First-principles data

We ran B2GP-PLYP-D3(BJ)//ωB97X-D3(BJ) on gaseous BiMe (name: methylbismuth) and found that its adiabatic ionization energy is 7.42 eV.
When gaseous IrOBr2 (name: dibromooxoiridium) is calculated with ωB97M-V//ωB97X-D3(BJ) (remark: not checked against measurements), the adiabatic ionization energy is 9.49 eV, the vertical electron affinity is 2.60 eV, the adiabatic electron affinity is 2.95 eV and the anion vertical detachment energy is 3.50 eV.